Calculated properties

## bond-breaking step Ir(CH$_2$CHCH$_2$)$_3$* → Ir(CH$_2$CHCH$_2$)$_2$(CH$_2$CCH$_2$)* + hydrogen adatom on iridium (111) with a preadsorbed CH$_2$CHCH$_2$ density of 1.9 nm⁻², slab cell with a surface area of 1.61 nm²
RPBE//rev-vdW-DF2 results
remark: any barrier to entering the layer is left out
transition-state energy referenced to the vapour-phase reactant: 1.78 eV

## bond-breaking step CH$_3$OH* → CH$_3$O* + hydrogen adatom on ruthenium (0001) with a preadsorbed CO density of 9.8 nm⁻², slab cell with a surface area of 1.02 nm²
r2SCAN+rVV10//rev-vdW-DF2 results
remark: the same calculation in rev-vdW-DF2 missed its lab check on clean surfaces' barriers; the barrier may be too high, as the path starts above the reactants' lowest state; any barrier to entering the layer is left out
transition-state energy referenced to the vapour-phase reactant: -0.16 eV

## Rh(CH$_2$CHCH$_2$)$_3$* → Rh(CH$_2$CHCH$_2$)$_2$(CH$_2$CHCH)* + H* on Rh(111) already carrying 10.2 × 10¹⁴ O adatoms/cm², slab cell with a surface area of 1.57 nm²
RPBE//rev-vdW-DF2 results
remark: any barrier to entering the layer is left out
transition-state energy referenced to the vapour-phase reactant: 1.22 eV

## the reaction AlCl3* → AlCl2* + Cl* on Al/Ni-terminated NiAl(110) precovered with 3.7 (Cp) per nm², 1.64 nm² cell
rev-vdW-DF2 results
remark: this method missed its lab check on clean surfaces' barriers; the saddle has no imaginary mode on a rigid slab; any barrier to entering the layer is left out
transition-state energy referenced to the vapour-phase reactant: -0.01 eV

## reaction Mo(CH2CHCH2)Cp(CO)2* → Mo(CH2CHCH2)Cp(CO)* + CO* on Mo(321)
rev-vdW-DF2 results
remark: this method missed its lab check
transition-state energy referenced to the vapour-phase reactant: -5.19 eV

## the reaction TiI4* → TiI3* + I* on Al-terminated Al3Ti(110) precovered with 17.9 Ti per nm², 1.4 nm² cell
rev-vdW-DF2 results
remark: this method missed its lab check on clean surfaces' barriers; the program warned about an electronic state
transition-state energy referenced to the vapour-phase reactant: -7.07 eV
E$_{TS}$(covered) − E$_{TS}$(clean), both relative to the gas phase: -4.73 eV

## MoF$_6$* → MoF$_5$* + F* over Si-terminated tetragonal MoSi$_2$(112) in the presence of 3.2 N(CH$_3$)$_2$ per nm², slab cell with a surface area of 1.24 nm²
r2SCAN+rVV10//rev-vdW-DF2 results
remark: the same calculation in rev-vdW-DF2 missed its lab check on clean surfaces' barriers; any barrier to entering the layer is left out; the saddle is mainly another motion than the bond's breaking
transition-state energy referenced to the vapour-phase reactant: -2.64 eV